DFT results

MgAl2GeN4 (I-42m), temperature: 500 / Boltzmann equation in r²SCAN / mean lattice thermal conductivity at 500 K by the Boltzmann equation in r2SCAN: 48.76 W/(m K) / lattice thermal conductivity in its worst direction at 500 K by the Boltzmann equation in r2SCAN: 47.50 W/(m K) / ratio of the best direction's lattice thermal conductivity to the worst's at 500 K by the Boltzmann equation in r2SCAN: 1.04 / mean width of the phonons, as a share of their frequency, at 500 K by the Boltzmann equation in r2SCAN: 0.50 % / share of the lattice thermal conductivity that is tunnelling between modes at 500 K by the Boltzmann equation in r2SCAN: 0.56 %
germanium(IV) oxide (GeO2) (Pbca), temperature: 500 / Boltzmann equation in r²SCAN / mean lattice thermal conductivity at 500 K by the Boltzmann equation in r2SCAN: 11.96 W/(m K) / lattice thermal conductivity in its worst direction at 500 K by the Boltzmann equation in r2SCAN: 11.57 W/(m K) / ratio of the best direction's lattice thermal conductivity to the worst's at 500 K by the Boltzmann equation in r2SCAN: 1.05 / mean width of the phonons, as a share of their frequency, at 500 K by the Boltzmann equation in r2SCAN: 1.92 % / share of the lattice thermal conductivity that is tunnelling between modes at 500 K by the Boltzmann equation in r2SCAN: 6.92 %